r2SCAN predicts that the Al_Cu–Si_Cu defect pair in Cu (Fm-3m) (108-site cell, d_pair = 4.40 Å, site-to-site distance 4.37 Å, 2 host neighbors in common) has a closest Si-Cu contact of 2.50 angstrom and a displacement of Si from the ideal lattice site of 0.02 angstrom.